DFT results

formula & symmetry & theory & result \\
\hline
Cl$_5$Cs$_2$Pd & P4/mmm & r2SCAN & theoretical VBM–CBM gap 0.0 eV \\
AlBaInSe$_4$ & I222 & r2SCAN+rVV10 & density 4.75 g/cm3; formation energy with respect to competing phases 25 meV atom⁻¹; cohesive energy 4.13 eV per atom \\
Ti2N2BrF & P21/m & r2SCAN+rVV10 & modulus of rigidity 31 GPa; Young's modulus 77 GPa \\
Cu$_2$Mn$_5$O$_{12}$ & P$\bar{1}$ & r2SCAN+U & theoretical VBM–CBM gap 1.0 eV \\